{"compound": "hydrogen-free a-SiOC containing 9 at.% carbon (Si42C10O64 cell)", "system": "reaction Si-O + HBr → Si-Br + H-O of one molecule with one Si-O bond, attack on Si bonded to 4 O, cleaving one 1.67 Å bond to O that bridges 2 Si at 133°, site chosen for low product energy", "method": "transition-state theory on r2SCAN+rVV10", "remark": "not checked against measurements; the glass is a bond-switching model; no tunnelling or back reaction", "log10 of the prefactor in s⁻¹ (including the zero-point term, 900 °C)": 12.4}
{"compound": "amorphous SiOCN with 11 at.% H (Si40O40N18C10H14 model)", "system": "reaction Si-O + HCl → Si-Cl + H-O of one molecule with one Si-O bond, one bond selected for low E_TS, r = 1.62 Å, θ(Si–O–Si) = 111°, nearest neighbors of attacked Si: 3 O and 1 N, of leaving O: 2 Si", "method": "transition-state theory on r2SCAN+rVV10", "remark": "not checked against measurements; the glass is a bond-switching model; rough, as the saddle's unstable mode wasn't resolved; the attacked bond doesn't fully break; no tunnelling or back reaction", "log10 of the prefactor in s⁻¹ (including the zero-point term, 25 °C)": 10.8, "log10 of the rate constant in s⁻¹ (once the molecule is beside the bond, 400 °C)": 4.7, "log10 of the rate per bond in s⁻¹ (in equilibrium with the gas at 1 bar, 400 °C)": 0.0, "log10 of the prefactor in s⁻¹ (including the zero-point term, 400 °C)": 11.7, "log10 of the rate constant in s⁻¹ (once the molecule is beside the bond, 900 °C)": 8.0, "log10 of the rate per bond in s⁻¹ (in equilibrium with the gas at 1 bar, 900 °C)": 2.2}